Computed values

crystal  symmetry  case  functional  remark  result
monoclinic C₁₄H₁₀  P2₁, No. 4  under 1 GPa  non-SCC DFTB+LJ (tight binding)  doubtful  directional harmonic mean hole mass ⟨1/mh*⟩⁻¹ 6.964 m0
C6H6N2O2Te  P-1  -  HSE06+D3(BJ)  -  electron effective mass 2.12 m0
tetragonal AgMn₂  I4/mmm, No. 139  -  r2SCAN  not the ground state  ρ 7.603 g/cm³; mean nearest-neighbour distance 2.762 Å; unit-cell parameter a 2.854 Å; c 11.68 Å; ⟨dNN⟩ (Mn site, 12-fold coordination) 2.807 Å
tetragonal GaMnGe  P4/nmm, No. 129  (001) biaxial strain, ε = -2%  SevenNet-l3i5 (machine-learned potential)  -  total energy per atom referenced to zero strain 5.845 meV atom⁻¹; mean in-plane stress (negative in compression) -3.196 GPa
orthorhombic Mg₂BeSeTe₂  Imm2, No. 44  (010) biaxial strain, ε = +2.4%  PBEsol+SOC  -  computed Eg (direct) 1.664 eV
cubic PbAg₇  Fm3̄m, No. 225  -  SevenNet-0 (machine-learned potential)  -  vL (polycrystal) 3.024 km s⁻¹; polycrystalline transverse sound velocity 1.176 km s⁻¹; Debye temperature derived from elastic moduli 147.7 K
tetragonal Li₅HCl₄  I4/mmm, No. 139  -  G0W0+BSE  -  exciton binding energy (lowest direct state) 1.002 eV; energy of the first bright exciton 6.373 eV; refractive index at 589 nm including excitonic effects 1.819
tetragonal Ni₂RuTi₂Si₅  P4mm, No. 99  -  PBEsol  -  N(E) within ~0.4 eV of EF 0.440 states/eV per atom; configurational energy (P4/mmm ordering taken as zero) -3.215 meV atom⁻¹
trigonal Sb₂CuTe₄  P3m1, No. 156  at the lattice parameters of Sb₂AgTe₄  HSE06  -  N(E) within ~0.2 eV of EF 0.361 states/eV per atom
orthorhombic ordered Li₀.₅Na₀.₅BiTe₂  Imma, No. 74  Imma ordering, 62% unlike pairs  PBEsol  -  configurational energy (P2/m ordering taken as zero) 56.97 meV atom⁻¹
KNaTa2O6  Amm2  -  SevenNet-0 (machine-learned potential)  -  enthalpy of formation -2.69 eV per atom
tetragonal ordered Ta₁.₂₅Nb₀.₇₅MnIn  I4mm, No. 107  -  vdW-DF2  -  reflectance (589 nm) 60.84 %; refractive index at 589 nm 4.182; extinction coefficient k at 589 nm 3.983; refractive index at 193 nm 0.726; extinction coefficient k at 193 nm 2.553